Compound, Space group, System, Method, Remark, Result
Ge16IrO48Sr15, "I-42m, No. 121", -, r2SCAN, -, modulus of rigidity (G) 118 GPa; modulus of elasticity 293 GPa
HfIn2S3, "P21/m, No. 11", "neutral S monovacancy (V(S)), S-rich", r2SCAN, -, defect formation enthalpy ΔH_f 2.83 eV
ScPd5, P6/mmm, (10-13) surface, r2SCAN, perhaps lowered by a distortion, E_surf 0.91 J m-2
Ba2SrPd, Immm, -, r2SCAN, -, calculated density 3.98 g/cm3; signed distance to the hull of all other phases (positive above) -11 meV per atom; atomisation energy per atom 2.86 eV per atom; DOS at the Fermi level 0.53 per eV per atom
Sc4Ge3, I-43d, (100) surface, RPBE, -, DFT-RPBE adsorption energy E_ad of molecularly adsorbed CH4 -0.16 eV
Ba2Ga3Ge, "Fmmm, No. 69", -, r2SCAN+rVV10, -, modulus of rigidity (G) 39 GPa; modulus of elasticity 92 GPa
Li15Nb16O48, R3, -, r2SCAN, -, largest atom-resolved magnetic moment 0.08 Bohr magnetons; saturation magnetization 0.01 T; magnitude of the spin polarization at the Fermi level 79 %; E(lowest non-FM order) − E(FM) 5 meV per magnetic atom
Mo2Zn9Ga3, P-3m1, -, r2SCAN, -, calculated density 7.43 g/cm3; signed distance to the hull of all other phases (positive above) -43 meV per atom; atomisation energy per atom 2.48 eV per atom; DOS at the Fermi level 0.24 per eV per atom
Ba7Bi4O, "C2/m, No. 12", -, r2SCAN+rVV10, -, formation enthalpy -1.39 eV per atom
Co2GaNb(110) surface, "Fm-3m, No. 225", -, r2SCAN, "on (110), next to Co and Nb", "r2SCAN activation energy for dissociation of adsorbed H2 0.06 eV; adsorption energy ΔE_ads of H2 dissociated into neighboring fragments, calculated with r2SCAN -2.02 eV; r2SCAN TS energy for H2 dissociation relative to the gas-phase molecule and clean surface -0.37 eV"
orthorhombic F2Sn, -, -, r2SCAN+rVV10, -, net spin moment 0.00 μB/atom
Ga2TeS2, I41md, -, r2SCAN, -, calculated density 4.21 g/cm3; signed distance to the hull of all other phases (positive above) -21 meV per atom; atomisation energy per atom 3.45 eV per atom